Simulation summary

According to HSE06, PbGe₃O₈ [P2, #3] has a calculated energy band gap of 2.5 eV. According to HSE06, MgHfTiO₅ [Cmc2₁, #36] has a calculated energy band gap of 4.9 eV.